Computed values

molybdenum | r2SCAN | total EPC strength λ: 0.419 | mean free path of electrons at 300 K: 13.29 nm; vs lab value: electron–phonon coupling constant 0.41 (bcc, by McMillan's formula, from McMillan equation with mu* = 0.13)
Y₂AlN₃ [No. 164] | GW (G0W0 from PBE) | calculated lowest direct band-gap energy E_dir: 2.140 eV
Na₂ZnGe [No. 216] | PBEsol+D3(BJ) | N(E) within ~0.2 eV of E_F: 0.074 states/eV per atom
TiMoN₂ [No. 187] | PBE | heat of formation: -0.94 eV per atom